{"formula": "chalcopyrite MgGeSb₂", "case": "temperature: 900, bands: hse06, carriers: electrons, doping: 19", "xc": "strained cells' levels (r2SCAN, without spin-orbit coupling)", "deformation potential Ξ of the conduction band [eV]": 2.8}
{"formula": "DyRe₂", "sg": "#194", "xc": "r2SCAN meta-GGA", "300 K resistivity of 8-nm-wide square nanowires calculated with the r²SCAN functional [micro-ohm cm]": 50.7}
{"formula": "Nd3Mg2Sb3O14", "sg": "R-3m", "xc": "r2SCAN meta-GGA", "E_f [eV per atom]": -2.66}
{"formula": "Cs2Mg2(SO4)3", "sg": "P213", "case": "(110) surface", "xc": "r2SCAN meta-GGA", "remark": "perhaps lowered by a distortion", "surface energy γ [J m-2]": 0.73}
{"formula": "W₅Al₃", "sg": "#123", "xc": "r2SCAN meta-GGA", "shear elastic modulus [GPa]": 83, "E-modulus [GPa]": 220}
{"formula": "La₂ZnSnO₆(11-2) surface", "sg": "#14", "xc": "r2SCAN meta-GGA", "surface energy γ [J m-2]": 1.19}
{"formula": "InTaO₃F₂", "sg": "#51", "xc": "HSE06 hybrid DFT", "E_f [eV per atom]": -2.57}
{"formula": "SrZnOTe", "sg": "#160", "xc": "r2SCAN meta-GGA", "volume [Å3/atom]": 23.4}